Relaxed structures from a DFT study of the etch step (*O)3Si(NH2) + HF(g) → (*O)3SiF + NH3(g) (HF replacing NH2, with a neighbouring group of the surface as the proton's relay) on α-cristobalite SiO2(101) with 4.9 NH2 per nm²

They can include metastable forms, forms that only their symmetry keeps from distorting, and reference structures, such as a clean host or a free molecule. Many lattices were held, and may come from another functional. Learned potentials proposed many of the starting structures, and made any amorphous part.

A slab (1 F, 22 H, 7 N, 56 O and 32 Si atoms), relaxed in r2SCAN+rVV10 with the first 40 atoms held:
118
Lattice="12.8567 0 0 -2.0524 12.6918 0 0 0 25" pbc="T T F"
H 7.08 2.814 6
H 3.353 5.987 6
H -0.375 9.16 6
H 8.755 12.333 6
H 1.73 0.184 6.474
H 10.859 3.357 6.474
H 7.132 6.53 6.474
H 3.405 9.703 6.474
O 5.86 1.102 7.332
O 2.133 4.275 7.332
O 11.262 7.448 7.332
O 7.535 10.621 7.332
Si 6.589 2.542 7.355
Si 2.862 5.715 7.355
Si -0.866 8.888 7.355
Si 8.264 12.061 7.355
Si 2.254 0.295 7.843
O 9.267 0.518 7.774
Si 11.383 3.467 7.843
O 5.539 3.691 7.774
Si 7.656 6.64 7.843
O 1.812 6.864 7.774
Si 3.929 9.813 7.843
O 10.941 10.037 7.774
O 0 2.816 7.898
O 9.129 5.989 7.898
O 5.402 9.162 7.898
O 1.675 12.335 7.898
Si 5.232 0.017 8.345
O 2.383 1.84 8.29
Si 1.505 3.19 8.345
O 11.512 5.013 8.29
Si 10.634 6.363 8.345
O 7.785 8.186 8.29
Si 6.907 9.536 8.345
O 4.058 11.358 8.29
O 7.806 2.577 8.414
O 4.078 5.75 8.414
O 0.351 8.923 8.414
O 9.481 12.096 8.414
Si 9.105 1.721 8.847
O 10.409 2.674 8.867
Si 5.376 4.892 8.852
O 6.681 5.847 8.867
Si 1.649 8.066 8.852
O 2.956 9.018 8.868
Si 10.778 11.237 8.852
O -0.773 12.191 8.867
O 5.275 0.641 9.833
O 1.544 3.828 9.823
O 10.676 7.002 9.822
O 6.927 10.172 9.829
O 8.907 1.15 10.344
O 10.559 10.668 10.348
O 5.175 4.319 10.35
O 1.439 7.497 10.35
Si 4.658 0.406 11.302
O 0.176 2.162 11.321
Si 0.944 3.586 11.296
O 9.283 5.352 11.316
Si 10.073 6.764 11.294
O 5.573 8.498 11.334
Si 6.354 9.913 11.309
O 1.839 11.678 11.326
O 3.639 1.608 11.641
O -0.088 4.779 11.637
O 9.05 7.964 11.64
O 5.316 11.094 11.699
Si 9.488 1.34 11.842
Si -1.707 10.828 11.848
Si 5.744 4.476 11.857
Si 2.008 7.661 11.857
O -0.237 10.175 11.929
O 10.95 0.677 11.976
O 7.221 3.837 11.975
O 3.484 7.015 11.958
O 9.602 2.89 12.281
O 5.851 6.028 12.307
O 2.12 9.21 12.311
O -1.595 12.381 12.289
O 5.861 0.439 12.396
Si 12.476 1.072 12.383
O 2.145 3.615 12.376
Si 8.739 4.26 12.379
O 11.269 6.779 12.378
Si 5.001 7.403 12.382
O 7.555 9.955 12.384
Si 1.268 10.591 12.39
O 8.471 0.568 12.842
Si 3.441 2.736 12.798
Si -0.284 5.906 12.794
Si 8.861 9.085 12.801
Si 5.134 12.297 12.754
O 4.755 3.686 12.868
O 1.024 6.862 12.868
O 10.166 10.042 12.872
N -0.162 1.731 13.942
N 8.952 4.915 13.94
N 1.425 11.257 13.932
N 5.203 8.046 13.955
H -0.347 2.724 14.071
H 8.771 5.909 14.071
H 4.876 8.993 14.114
H 1.331 12.254 14.093
F 4.96 11.665 14.197
N 3.187 1.997 14.31
N -0.54 5.159 14.305
N 8.602 8.337 14.312
H 2.211 1.874 14.566
H 11.338 5.05 14.555
H 7.623 8.252 14.571
H 12.341 1.208 14.731
H 8.601 4.391 14.73
H 4.917 7.462 14.731
H 1.26 10.721 14.768
H 3.75 2.271 15.1
H 0.007 5.464 15.096
H 9.16 8.637 15.098

A slab (1 F, 22 H, 7 N, 56 O and 32 Si atoms), relaxed in r2SCAN+rVV10 with the first 40 atoms held:
118
Lattice="12.8567 0 0 -2.0524 12.6918 0 0 0 25" pbc="T T F"
H 7.08 2.814 6
H 3.353 5.987 6
H -0.375 9.16 6
H 8.755 12.333 6
H 1.73 0.184 6.474
H 10.859 3.357 6.474
H 7.132 6.53 6.474
H 3.405 9.703 6.474
O 5.86 1.102 7.332
O 2.133 4.275 7.332
O 11.262 7.448 7.332
O 7.535 10.621 7.332
Si 6.589 2.542 7.355
Si 2.862 5.715 7.355
Si -0.866 8.888 7.355
Si 8.264 12.061 7.355
Si 2.254 0.295 7.843
O 9.267 0.518 7.774
Si 11.383 3.467 7.843
O 5.539 3.691 7.774
Si 7.656 6.64 7.843
O 1.812 6.864 7.774
Si 3.929 9.813 7.843
O 10.941 10.037 7.774
O 0 2.816 7.898
O 9.129 5.989 7.898
O 5.402 9.162 7.898
O 1.675 12.335 7.898
Si 5.232 0.017 8.345
O 2.383 1.84 8.29
Si 1.505 3.19 8.345
O 11.512 5.013 8.29
Si 10.634 6.363 8.345
O 7.785 8.186 8.29
Si 6.907 9.536 8.345
O 4.058 11.358 8.29
O 7.806 2.577 8.414
O 4.078 5.75 8.414
O 0.351 8.923 8.414
O 9.481 12.096 8.414
Si 9.105 1.721 8.847
O 10.409 2.674 8.867
Si 5.376 4.892 8.852
O 6.681 5.847 8.868
Si 1.649 8.066 8.853
O 2.957 9.018 8.868
Si 10.778 11.238 8.853
O -0.773 12.191 8.867
O 5.273 0.647 9.831
O 1.541 3.825 9.824
O 10.674 7.001 9.823
O 6.931 10.168 9.831
O 8.906 1.148 10.345
O 5.173 4.316 10.349
O 10.557 10.671 10.349
O 1.442 7.505 10.354
Si 4.643 0.39 11.292
O 0.163 2.164 11.323
Si 0.94 3.584 11.298
O 9.289 5.344 11.317
Si 10.074 6.76 11.296
O 5.584 8.482 11.331
Si 6.359 9.9 11.309
O 1.828 11.659 11.283
O 3.622 1.586 11.646
O -0.085 4.782 11.642
O 9.047 7.957 11.642
O 5.313 11.075 11.698
Si 9.483 1.333 11.845
Si -1.709 10.832 11.849
Si 5.743 4.464 11.856
Si 2.013 7.664 11.86
O -0.235 10.19 11.925
O 10.944 0.671 11.984
O 7.223 3.831 11.97
O 3.487 7.012 11.962
O 9.596 2.881 12.289
O 5.847 6.014 12.315
O 2.138 9.214 12.316
O -1.597 12.385 12.292
O 5.845 0.416 12.388
Si 12.47 1.073 12.388
O 2.145 3.607 12.374
Si 8.738 4.255 12.38
O 11.271 6.78 12.378
Si 5.006 7.394 12.383
O 7.553 9.945 12.391
Si 1.272 10.588 12.38
Si 5.125 12.284 12.743
O 8.459 0.555 12.838
Si 3.437 2.721 12.798
Si -0.281 5.91 12.797
Si 8.865 9.079 12.804
O 4.757 3.663 12.861
O 1.026 6.868 12.869
O 10.166 10.04 12.867
N -0.165 1.732 13.945
N 8.948 4.912 13.939
N 1.375 11.219 13.946
N 5.213 8.042 13.953
H -0.349 2.724 14.079
H 8.774 5.907 14.071
H 4.932 9.005 14.101
H 1.282 12.215 14.112
F 4.93 11.649 14.187
N 3.184 1.991 14.313
N -0.535 5.165 14.31
N 8.617 8.332 14.317
H 2.209 1.865 14.569
H 11.342 5.052 14.557
H 7.641 8.24 14.584
H 2.007 10.799 14.608
H 12.356 1.205 14.739
H 8.601 4.39 14.732
H 4.903 7.48 14.734
H 3.741 2.279 15.103
H 0.004 5.483 15.101
H 9.182 8.631 15.098

A slab (1 F, 22 H, 7 N, 56 O and 32 Si atoms), relaxed in r2SCAN+rVV10 with the first 40 atoms held:
118
Lattice="12.8567 0 0 -2.0524 12.6918 0 0 0 25" pbc="T T F"
H 7.08 2.814 6
H 3.353 5.987 6
H -0.375 9.16 6
H 8.755 12.333 6
H 1.73 0.184 6.474
H 10.859 3.357 6.474
H 7.132 6.53 6.474
H 3.405 9.703 6.474
O 5.86 1.102 7.332
O 2.133 4.275 7.332
O 11.262 7.448 7.332
O 7.535 10.621 7.332
Si 6.589 2.542 7.355
Si 2.862 5.715 7.355
Si -0.866 8.888 7.355
Si 8.264 12.061 7.355
Si 2.254 0.295 7.843
O 9.267 0.518 7.774
Si 11.383 3.467 7.843
O 5.539 3.691 7.774
Si 7.656 6.64 7.843
O 1.812 6.864 7.774
Si 3.929 9.813 7.843
O 10.941 10.037 7.774
O 0 2.816 7.898
O 9.129 5.989 7.898
O 5.402 9.162 7.898
O 1.675 12.335 7.898
Si 5.232 0.017 8.345
O 2.383 1.84 8.29
Si 1.505 3.19 8.345
O 11.512 5.013 8.29
Si 10.634 6.363 8.345
O 7.785 8.186 8.29
Si 6.907 9.536 8.345
O 4.058 11.358 8.29
O 7.806 2.577 8.414
O 4.078 5.75 8.414
O 0.351 8.923 8.414
O 9.481 12.096 8.414
Si 9.105 1.722 8.846
Si 5.376 4.893 8.849
Si 1.648 8.063 8.848
O 10.41 2.673 8.868
O 6.68 5.849 8.866
O 2.954 9.019 8.867
Si 10.78 11.237 8.854
O -0.772 12.192 8.867
O 5.26 0.644 9.837
O 1.543 3.83 9.821
O 10.676 7.002 9.823
O 6.928 10.171 9.83
O 8.897 1.155 10.346
O 5.176 4.31 10.34
O 1.436 7.464 10.331
O 10.588 10.665 10.355
Si 4.642 0.426 11.311
O 0.164 2.192 11.333
Si 0.94 3.612 11.297
O 9.28 5.364 11.321
Si 10.071 6.775 11.297
O 5.549 8.51 11.33
Si 6.344 9.914 11.306
O 1.86 11.677 11.346
O -0.084 4.817 11.622
O 9.053 7.983 11.631
O 3.638 1.626 11.676
O 5.314 11.109 11.687
Si 9.486 1.351 11.84
Si 5.75 4.476 11.843
Si 2.018 7.652 11.828
O 3.487 6.991 11.945
Si -1.718 10.849 11.868
O 10.945 0.685 11.964
O 7.225 3.83 11.958
O -0.251 10.192 12.022
O 2.153 9.217 12.205
O 9.603 2.899 12.28
O 5.874 6.034 12.271
O -1.608 12.404 12.288
O 5.847 0.444 12.41
Si 12.464 1.095 12.388
O 2.138 3.657 12.376
Si 8.735 4.266 12.378
O 11.261 6.794 12.389
Si 5.002 7.391 12.368
O 7.533 9.95 12.393
Si 1.278 10.577 12.384
Si 5.134 12.31 12.739
O 8.469 0.576 12.845
Si 3.426 2.779 12.822
Si -0.281 5.93 12.793
Si 8.849 9.09 12.803
O 4.759 3.704 12.855
O 1.022 6.897 12.859
O 10.14 10.067 12.879
N -0.199 1.747 13.947
N 8.93 4.92 13.94
N 5.203 8.01 13.95
N 1.372 11.217 13.958
H -0.367 2.742 14.08
H 8.745 5.913 14.07
H 4.859 8.946 14.132
F 4.914 11.67 14.181
N -0.528 5.185 14.301
N 8.593 8.333 14.307
H 2.271 11.542 14.289
N 3.11 2.206 14.382
H 2.171 1.835 14.497
H 11.364 5.102 14.601
H 7.618 8.251 14.58
H 12.323 1.224 14.743
H 8.577 4.394 14.729
H 4.937 7.403 14.715
H 0.886 10.736 14.701
H 3.783 1.59 14.816
H 0.099 5.369 15.068
H 9.174 8.589 15.091

A slab (1 F, 22 H, 7 N, 56 O and 32 Si atoms), relaxed in r2SCAN+rVV10 with the first 40 atoms held:
118
Lattice="12.8567 0 0 -2.0524 12.6918 0 0 0 25" pbc="T T F"
H 7.08 2.814 6
H 3.353 5.987 6
H -0.375 9.16 6
H 8.755 12.333 6
H 1.73 0.184 6.474
H 10.859 3.357 6.474
H 7.132 6.53 6.474
H 3.405 9.703 6.474
O 5.86 1.102 7.332
O 2.133 4.275 7.332
O 11.262 7.448 7.332
O 7.535 10.621 7.332
Si 6.589 2.542 7.355
Si 2.862 5.715 7.355
Si -0.866 8.888 7.355
Si 8.264 12.061 7.355
Si 2.254 0.295 7.843
O 9.267 0.518 7.774
Si 11.383 3.467 7.843
O 5.539 3.691 7.774
Si 7.656 6.64 7.843
O 1.812 6.864 7.774
Si 3.929 9.813 7.843
O 10.941 10.037 7.774
O 0 2.816 7.898
O 9.129 5.989 7.898
O 5.402 9.162 7.898
O 1.675 12.335 7.898
Si 5.232 0.017 8.345
O 2.383 1.84 8.29
Si 1.505 3.19 8.345
O 11.512 5.013 8.29
Si 10.634 6.363 8.345
O 7.785 8.186 8.29
Si 6.907 9.536 8.345
O 4.058 11.358 8.29
O 7.806 2.577 8.414
O 4.078 5.75 8.414
O 0.351 8.923 8.414
O 9.481 12.096 8.414
Si 9.105 1.722 8.846
Si 5.375 4.892 8.85
Si 10.78 11.24 8.846
O 10.409 2.675 8.867
O 6.683 5.843 8.867
Si 1.649 8.066 8.852
O 2.956 9.018 8.868
O -0.773 12.193 8.867
O 5.273 0.639 9.834
O 1.549 3.827 9.823
O 10.669 6.987 9.834
O 6.94 10.16 9.839
O 8.908 1.148 10.343
O 5.155 4.31 10.34
O 10.567 10.661 10.336
O 1.432 7.501 10.35
Si 4.662 0.383 11.303
O 0.184 2.148 11.309
Si 0.957 3.57 11.297
O 9.309 5.295 11.311
Si 10.087 6.713 11.309
O 5.608 8.422 11.273
Si 6.346 9.856 11.308
O 1.834 11.658 11.308
O 3.644 1.58 11.664
O -0.077 4.757 11.65
O 9.059 7.892 11.709
O 5.295 11.022 11.711
Si 9.493 1.301 11.842
Si 5.751 4.455 11.837
Si -1.699 10.823 11.833
O 7.222 3.793 11.909
O 3.492 7.014 11.933
Si 2.015 7.653 11.853
O -0.235 10.16 11.931
O 10.963 0.654 11.958
O 9.597 2.844 12.319
O 5.892 6.005 12.279
O 2.126 9.197 12.324
O -1.577 12.374 12.28
O 5.873 0.399 12.386
Si 12.485 1.059 12.371
O 2.157 3.596 12.376
Si 8.726 4.209 12.361
O 11.275 6.736 12.404
Si 5.011 7.364 12.366
O 7.531 9.906 12.414
Si 1.273 10.579 12.387
O 8.487 0.495 12.824
Si 3.456 2.723 12.807
Si -0.263 5.882 12.807
Si 8.858 9.066 12.804
O 10.145 10.049 12.832
Si 5.135 12.241 12.751
O 4.773 3.668 12.859
O 1.037 6.845 12.863
N -0.163 1.719 13.93
N 8.865 4.876 13.932
N 1.435 11.249 13.924
N 5.081 7.936 13.963
H -0.364 2.708 14.062
H 8.437 5.79 14.057
H 1.328 12.241 14.105
H 4.573 8.78 14.196
F 4.959 11.639 14.206
N 3.206 2.003 14.328
N -0.508 5.152 14.326
N 8.584 8.356 14.342
H 5.998 7.949 14.392
H 2.231 1.88 14.587
H 11.385 5.077 14.632
H 12.357 1.188 14.722
H 8.582 4.277 14.698
H 9.393 7.899 14.748
H 1.424 10.698 14.766
H 8.195 8.981 15.039
H 3.763 2.305 15.113
H 0.116 5.365 15.089

A slab (1 F, 22 H, 7 N, 56 O and 32 Si atoms), relaxed in r2SCAN+rVV10 with the first 40 atoms held:
118
Lattice="12.8567 0 0 -2.0524 12.6918 0 0 0 25" pbc="T T F"
H 7.08 2.814 6
H 3.353 5.987 6
H -0.375 9.16 6
H 8.755 12.333 6
H 1.73 0.184 6.474
H 10.859 3.357 6.474
H 7.132 6.53 6.474
H 3.405 9.703 6.474
O 5.86 1.102 7.332
O 2.133 4.275 7.332
O 11.262 7.448 7.332
O 7.535 10.621 7.332
Si 6.589 2.542 7.355
Si 2.862 5.715 7.355
Si -0.866 8.888 7.355
Si 8.264 12.061 7.355
Si 2.254 0.294 7.843
O 9.266 0.518 7.774
Si 11.383 3.467 7.843
O 5.539 3.691 7.774
Si 7.656 6.64 7.843
O 1.812 6.864 7.774
Si 3.929 9.813 7.843
O 10.942 10.037 7.774
O 0 2.816 7.898
O 9.129 5.989 7.898
O 5.402 9.162 7.898
O 1.675 12.335 7.898
Si 5.232 0.017 8.345
O 2.383 1.84 8.29
Si 1.505 3.19 8.345
O 11.512 5.013 8.29
Si 10.634 6.363 8.345
O 7.785 8.186 8.29
Si 6.907 9.536 8.345
O 4.058 11.358 8.29
O 7.806 2.577 8.414
O 4.078 5.75 8.414
O 0.351 8.923 8.414
O 9.48 12.096 8.414
Si 9.105 1.721 8.847
O 10.41 2.674 8.868
Si 5.376 4.892 8.852
O 6.681 5.848 8.868
Si 1.648 8.066 8.852
O 2.956 9.018 8.869
Si 10.778 11.238 8.852
O -0.773 12.191 8.868
O 5.277 0.642 9.832
O 1.545 3.826 9.824
O 10.676 7.002 9.823
O 6.928 10.172 9.83
O 8.906 1.149 10.345
O 5.174 4.319 10.35
O 1.437 7.497 10.349
O 10.56 10.668 10.348
Si 4.662 0.404 11.302
O 0.181 2.157 11.322
Si 0.948 3.582 11.298
O 9.292 5.345 11.314
Si 10.077 6.759 11.296
O 5.578 8.492 11.331
Si 6.358 9.907 11.31
O 1.843 11.675 11.32
O 3.642 1.603 11.647
O -0.085 4.773 11.645
O 9.052 7.955 11.647
O 5.318 11.085 11.705
Si 9.492 1.334 11.841
Si -1.701 10.826 11.846
Si 5.75 4.473 11.854
O 3.489 7.008 11.947
Si 2.013 7.657 11.853
O -0.229 10.175 11.921
O 10.954 0.672 11.968
O 7.227 3.833 11.966
O 9.606 2.883 12.285
O 5.857 6.024 12.308
O 2.129 9.205 12.31
O -1.591 12.377 12.293
O 5.867 0.436 12.393
Si 12.478 1.068 12.383
O 2.15 3.611 12.378
Si 8.743 4.253 12.377
O 11.274 6.775 12.379
Si 5.004 7.397 12.378
O 7.559 9.948 12.385
Si 1.276 10.587 12.385
O 8.478 0.559 12.842
Si 3.447 2.734 12.801
Si -0.279 5.904 12.797
Si 8.867 9.081 12.804
Si 5.138 12.291 12.756
O 4.763 3.681 12.867
O 1.031 6.858 12.866
O 10.175 10.035 12.869
N -0.168 1.726 13.943
N 8.949 4.909 13.938
N 1.436 11.247 13.928
N 5.196 8.039 13.952
H -0.367 2.716 14.074
H 8.753 5.9 14.072
H 4.85 8.978 14.116
H 1.317 12.238 14.104
F 4.959 11.666 14.201
N 3.193 2.008 14.317
N -0.533 5.169 14.314
N 8.611 8.346 14.32
H 2.223 1.897 14.592
H 11.35 5.074 14.583
H 7.638 8.28 14.601
H 12.342 1.196 14.731
H 8.606 4.378 14.727
H 4.929 7.445 14.726
H 1.347 10.695 14.765
H 3.783 2.252 15.097
H 0.042 5.448 15.094
H 9.197 8.62 15.095

A slab (1 F, 22 H, 7 N, 56 O and 32 Si atoms), relaxed in r2SCAN+rVV10 with the first 40 atoms held:
118
Lattice="12.8567 0 0 -2.0524 12.6918 0 0 0 25" pbc="T T F"
H 7.08 2.814 6
H 3.353 5.987 6
H -0.375 9.16 6
H 8.755 12.333 6
H 1.73 0.184 6.474
H 10.859 3.357 6.474
H 7.132 6.53 6.474
H 3.405 9.703 6.474
O 5.86 1.102 7.332
O 2.133 4.275 7.332
O 11.262 7.448 7.332
O 7.535 10.621 7.332
Si 6.589 2.542 7.355
Si 2.862 5.715 7.355
Si -0.866 8.888 7.355
Si 8.264 12.061 7.355
Si 2.254 0.295 7.843
O 9.267 0.518 7.774
Si 11.383 3.467 7.843
O 5.539 3.691 7.774
Si 7.656 6.64 7.843
O 1.812 6.864 7.774
Si 3.929 9.813 7.843
O 10.941 10.037 7.774
O 0 2.816 7.898
O 9.129 5.989 7.898
O 5.402 9.162 7.898
O 1.675 12.335 7.898
Si 5.232 0.017 8.345
O 2.383 1.84 8.29
Si 1.505 3.19 8.345
O 11.512 5.013 8.29
Si 10.634 6.363 8.345
O 7.785 8.186 8.29
Si 6.907 9.536 8.345
O 4.058 11.358 8.29
O 7.806 2.577 8.414
O 4.078 5.75 8.414
O 0.351 8.923 8.414
O 9.481 12.096 8.414
Si 9.105 1.722 8.847
O 10.409 2.675 8.867
Si 5.376 4.892 8.852
O 6.681 5.847 8.868
Si 1.649 8.066 8.853
O 2.957 9.018 8.867
Si 10.778 11.238 8.853
O -0.773 12.191 8.867
O 5.273 0.649 9.83
O 1.542 3.825 9.824
O 10.672 7.001 9.824
O 6.929 10.17 9.829
O 8.906 1.149 10.345
O 5.175 4.314 10.348
O 10.556 10.672 10.35
O 1.445 7.506 10.355
Si 4.644 0.386 11.291
O 0.164 2.163 11.322
Si 0.942 3.583 11.297
O 9.296 5.338 11.318
Si 10.076 6.756 11.298
O 5.595 8.477 11.335
Si 6.363 9.899 11.309
O 1.837 11.651 11.274
O -0.082 4.781 11.64
O 3.62 1.577 11.653
O 9.046 7.948 11.651
O 5.312 11.069 11.702
Si 9.483 1.33 11.845
Si -1.708 10.833 11.849
Si 5.746 4.458 11.855
Si 2.018 7.664 11.861
O -0.233 10.194 11.921
O 10.945 0.669 11.981
O 7.226 3.826 11.97
O 3.493 7.014 11.963
O 9.598 2.877 12.294
O 5.85 6.007 12.315
O 2.141 9.213 12.317
O -1.597 12.385 12.296
O 5.847 0.413 12.386
Si 12.47 1.074 12.388
O 2.147 3.605 12.373
Si 8.742 4.252 12.382
O 11.275 6.778 12.38
Si 5.013 7.389 12.384
O 7.563 9.952 12.382
Si 1.274 10.586 12.375
Si 5.125 12.281 12.743
O 8.461 0.55 12.838
Si 3.437 2.719 12.8
Si -0.277 5.908 12.797
Si 8.868 9.079 12.804
O 4.761 3.655 12.859
O 1.032 6.864 12.868
O 10.171 10.037 12.869
N -0.17 1.736 13.944
N 8.949 4.913 13.94
N 1.372 11.216 13.943
N 5.226 8.03 13.956
H -0.357 2.728 14.075
H 8.789 5.909 14.07
H 4.94 8.99 14.113
H 1.241 12.209 14.107
F 4.927 11.648 14.189
N 3.177 2.001 14.319
N -0.527 5.159 14.308
N 8.616 8.338 14.319
H 2.203 1.886 14.581
H 11.353 5.058 14.567
H 7.636 8.22 14.56
H 2.06 10.839 14.577
H 12.35 1.209 14.739
H 8.597 4.396 14.734
H 4.924 7.46 14.735
H 3.749 2.267 15.105
H 0.028 5.466 15.094
H 9.139 8.687 15.109
